DFT results

[r2SCAN ΔSCF on r2SCAN+rVV10 geometries] bare β-Ga₂O₃ (010) surface, Cl atom (in AlCl2; bonded to Al) of reacted AlCl3 (split into AlCl2 (on Ga and O) and Cl (on Ga)), adsorbed at an areal density of 0.73/nm² (remark: not checked against measurements; the surface is metastable, as it has a lower form; other products may be lower): core-level Cl 2p3/2 binding-energy shift (relative to Cl bonded to Al in gaseous AlCl3) = -1.45 eV, initial-state part of the Cl 2p3/2 shift (relative to Cl bonded to Al in gaseous AlCl3) = -0.41 eV, final-state (screening) part of the Cl 2p3/2 shift (relative to Cl bonded to Al in gaseous AlCl3) = -1.04 eV